PET-OMat-S (machine-learned potential) run on Ag2Al (space group C2/c), (110) surface, 8.2 Å film finished: surface energy γ = 0.96 J m⁻²
HSE run on La2Y2Ge2O (space group I4/mmm), N_O center, substituted fraction x = 1/5 (remark: doubtful: the average over energy may be far from the value at the Fermi level itself, and can even change the other way) finished: DOS near EF (about ±0.4 eV) = 0.612 states/eV per atom
r2SCAN+rVV10 run on MgCoAs(110) (space group Pnma), d_slab = 8.4 Å (remark: doubtful) finished: DOS near EF (about ±0.2 eV) = 0.275 states/eV per atom, spin polarisation of the electronic states near the Fermi level = 42.59 %, maximum spin magnetic moment on a single atom = 1.607 μ_B
r²SCAN run on HfZr5O6 (space group P-62m) finished: atomic volume = 12.8 A^3/atom
HSE run on K2NaScF6(100) (space group I4/m), d_slab = 8.9 Å finished: computed bandgap = 6.78 eV
r²SCAN run on Hf3Zr4TiN8 (space group R-3m), Se substituting for N (next to 3 Hf and 3 Zr), 1 in 16 finished: a = 6.479 angstrom, c-axis lattice parameter = 16.00 angstrom, ⟨dNN⟩ (dopant site, 6-fold coordination) = 2.521 angstrom, ΔV_atom/V_atom = 4.490 %
HSE run on Sn2OFBr(110) (space group Cmme), d_slab = 10.3 Å finished: computed bandgap = 2.94 eV
HSEsol run on W2SnTe2S2Se2, 2D sheet (remark: doubtful: this k-mesh is coarse for a metal) finished: work function = 5.07 eV
r2SCAN+rVV10 run on MgCu2 (space group P63/mmc), Ag substituting for Mg, 1 in 12 finished: substitutional energy = 0.43 eV
revTPSS run on NaAlSe2(110) (space group I-42d), d_slab = 11.7 Å finished: EA = 2.70 eV
optB86b-vdW run on Ti3Te2 (space group I4/mmm), neutral Te vacancy, 45-atom cell finished: DOS near EF (about ±0.4 eV) = 0.934 states/eV per atom
GGA-PBEsol run on MnFe3Ni(110) (space group I4mm), d_slab = 3.9 Å (remark: doubtful) finished: work function = 4.78 eV
HISS run on Sc2NiIn2Sn4(100) (space group Cmmm), d_slab = 8.5 Å (remark: doubtful: it includes the strain energy of another functional's geometry) finished: surface energy γ = 0.99 J m⁻²
optB88-vdW run on ZnO(010) (space group Pbca), d_slab = 9.6 Å finished: EA = 4.57 eV; vs experimental value: ZnO (P63mc): electron affinity = 4.2 eV
LDA run on In4PAs3 (space group R-3m) finished: DOS near EF (about ±0.2 eV) = 0.564 states/eV per atom
GGA-PBEsol run on BaS2(010) (space group C2/c), d_slab = 7.0 Å finished: surface energy γ = 0.67 J m⁻²